Computed values

Compound & Case & Functional & Remark & Quadrupole coupling C_Q of ¹⁷O [MHz] \\
\hline
amorphous InGaZnO4 of low density (4.75 g/cm³) & O atom (bonded to 1 In and 2 Ga; 2.76 Å from the defect) at interstitial H (charge -1; as a hydroxyl; nearest metals Zn at 2.6 Å, Zn at 2.6 Å, In at 2.7 Å, Ga at 2.8 Å and Ga at 3.1 Å) & HSE06 on r2SCAN geometries & such values missed their lab check; a learned potential made the glass; metals trap two of the electrons, and in HSE06 such forms are almost never as stable as charge +1 & 4.84 \\